Calculated properties

| Formula | System | Functional | Remark | Adsorption energy (negative if bound) [eV] |
|---|---|---|---|---|
| SiCl4 adsorbed on α-quartz SiO2(0001) with 9.7 geminal silanols per nm² | coverage 0.70 per nm², intact | r2SCAN+rVV10 | this method missed its lab check | -0.37 |
| Si(nPr)Cl3 adsorbed on Si(100)-(2×1), with one H on each dimer atom | coverage 0.85 per nm², intact | ωB97M-V//r2SCAN+rVV10 | not checked against measurements | -0.51 |
| acetylacetone (enol) adsorbed on amorphous Al2O3 with 7.2 F per nm² | undissociated, 0.90 molecules/nm² | HSE06-D3//r2SCAN+rVV10 | not checked against measurements; one small patch, and a learned potential made the glass; the surface is metastable, as it has a lower form | -1.94 |
| NH3 adsorbed on fluorinated monoclinic HfO2(-111), with 18.3 F per nm² | coverage 0.76 per nm², intact | r2SCAN+rVV10 | not checked against measurements; the surface is metastable, as it has a lower form; a bond of the surface opens | -1.42 |